Calculated properties

Formula & Space group & System & Method & Remark & Surface energy σ [J/m2] \\
\hline
tetragonal BaGeP2 & #122 & (110) surface, 15.2 Å thick layer & HSE06 hybrid DFT & - & 0.46 \\
FrHPo & Amm2 & (010) surface, 12.5 Å film & SCAN & doubtful: it includes the strain energy of another functional's geometry & 0.17 \\
GaPbIO6 & P312 & (11-20) surface, 5.2 Å film & HSE06 hybrid DFT & - & 0.77 \\
hexagonal La3IrSn3Ge2 & #189 & (10-10) surface, 6.6 Å thick layer & r2SCAN meta-GGA & - & 0.63 \\
monoclinic Ga6PAs5 & #5 & (100) surface, 17.9 Å thick layer & PBEsol+D3(BJ) & doubtful: it includes the strain energy of another functional's geometry & 0.97 \\
tetragonal Rh5Ni & #123 & (110) surface, 7.5 Å thick layer & r2SCAN meta-GGA & - & 2.67 \\
tetragonal AgCuAl3 & #107 & (110) surface, 5.9 Å thick layer & SevenNet-0 (machine-learned potential) & - & 0.79 \\
tetragonal Ti2Rh & #139 & (001) surface, 9.7 Å thick layer & HSE06 hybrid DFT & doubtful: it includes the strain energy of another functional's geometry & 3.08 \\